DFT results

compound & symmetry & case & method & remark & result & observed \\
\hline
Nb9Mo7 & P4/mmm & spin-orbit: if heavy & r2SCAN & - & resistivity at 300 K of a square wire 8 nm wide in r2SCAN, with any correction for spin-orbit coupling 14.7 μΩ cm & - \\
CoAs$_2$O$_6$ & P$\bar{3}$1m & - & HSE06 & - & theoretical band gap 4.0 eV & - \\
Na2PdS2 & Cmc21 & - & HSE06+D3 & - & theoretical band gap 2.1 eV & - \\
Ge2Te3 & R-3m & - & rev-vdW-DF2 & - & density 6.44 g/cm³; energy above competing phases 49 meV/atom; states at Fermi level 0.60 per eV per atom & - \\
Li$_3$BiO$_4$ & Pmn2$_1$ & - & AMSET (on r2SCAN's bands) & - & mobility of electrons in the photodiode 43.2 cm²/(V s); mobility of holes in the photodiode 4.7 cm²/(V s) & - \\
ordered Cd$_{0.2}$Zn$_{0.8}$Te & P3m1 & - & HSE06 & - & magnetic moment 0.0 μB/atom & - \\
Ti$_4$GaC$_2$ & Cmcm & (023)-oriented surface & r2SCAN+rVV10 & - & surface energy 2.5 J/m2 & - \\
OsAl & Pm-3m & (211) surface & PBEsol & - & work function 5.0 eV & - \\
Mg2Cd2Te3Se & C2 & (101) surface & r2SCAN+rVV10 & - & surface energy 0.4 J/m2 & - \\
GeAs$_4$Te$_7$ & P$\bar{3}$m1 & - & r2SCAN+D4 & - & magnetic moment 0.0 μB/atom & - \\
La$_{10}$C$_4$I$_{15}$ & P$\bar{1}$ & (001)-oriented surface & r2SCAN+rVV10 & - & surface energy 0.2 J/m2 & - \\
Th$_2$Cu$_7$Ga$_3$ & P2/m & (10$\bar{2}$)-oriented surface & r2SCAN & - & surface energy 1.5 J/m2 & - \\
FeSb4 & C2/m & - & r2SCAN & without scattering by electrons or spins; metallic, and in good metals electrons carry most of the heat; the lattice part leaves out scattering by electrons, so may be too high & lattice thermal conductivity along a at 300 K by the Boltzmann equation in r2SCAN 7.83 W/(m K); lattice thermal conductivity along b at 300 K by the Boltzmann equation in r2SCAN 7.24 W/(m K); lattice thermal conductivity along c at 300 K by the Boltzmann equation in r2SCAN 5.66 W/(m K); mean lattice thermal conductivity with one isotope of each element at 300 K by the Boltzmann equation in r2SCAN 7.04 W/(m K); lattice thermal conductivity in its best direction at 300 K by the Boltzmann equation in r2SCAN 8.09 W/(m K) & - \\
Cs$_4$HfO$_4$ & P2$_1$/c & - & G0W0@r2SCAN, before the exciton & - & theoretical band gap by G0W0, before the exciton 4.93 eV & - \\
3R-CaGe2 & R-3m & (11-26) surface & r2SCAN+rVV10 & - & work function 3.3 eV & - \\
Mg2Ni3O8 & R-3m & (01-15) surface, no spin & r2SCAN+U & may be polar & surface energy 1.5 J/m2 & - \\
Co$_2$P$_3$O$_{10}$ & P$\bar{1}$ & - & r2SCAN+U & - & density 2.73 g/cm³; energy above competing phases 52 meV/atom & - \\
BaAl$_2$Sb$_2$O$_7$ & R32 & - & HSE06 & - & lattice thermal conductivity along a at 300 K by the Boltzmann equation in HSE06 3.16 W/(m K); lattice thermal conductivity along b at 300 K by the Boltzmann equation in HSE06 3.16 W/(m K); lattice thermal conductivity along c at 300 K by the Boltzmann equation in HSE06 1.98 W/(m K); free path beyond which half of the heat is carried at 300 K by the Boltzmann equation in HSE06 15.2 nm; mean lattice thermal conductivity with one isotope of each element at 300 K by the Boltzmann equation in HSE06 2.78 W/(m K); share of the heat-carrying phonons' scattering that is by four-phonon collisions at 300 K by the Boltzmann equation in HSE06 15.0 % & - \\
WNi$_8$ & I4/mmm & - & r2SCAN+rVV10 & - & lowest plasma frequency of any direction 3.84 eV; highest plasma frequency of any direction 4.36 eV; plasma frequency along a 3.84 eV; plasma frequency along b 3.84 eV; plasma frequency along c 4.36 eV; root-mean-square Fermi velocity 2.59 10⁵ m/s & - \\
ScNi$_4$In & F$\bar{4}$3m & (311)-oriented surface, no spin & r2SCAN & - & surface energy 1.9 J/m2 & - \\
Ba3Sn2O7 & I4/mmm & - & strained cells' levels (r2SCAN, without spin-orbit coupling) & - & electrons' deformation potential 7.0 eV & - \\
CaAg$_2$Al$_3$ & P6/mmm & - & r2SCAN & - & phonon-limited resistivity at 300 K along the best direction in r2SCAN 8.42 μΩ cm & - \\
cubic TiC & - & - & r2SCAN & - & shear modulus 193 GPa; Young's modulus 466 GPa & shear modulus 182 GPa (cubic, polycrystal, 293 K, isotropic average from single-crystal data), Young's modulus 450 GPa (fcc) \\
Ag$_2$CuFeO$_4$ & P2/m & - & r2SCAN+U with the gap of HSE06, with independent particles & - & film's extinction coefficient k at 248 nm 1.58; film's refractive index n at 248 nm 2.73 & - \\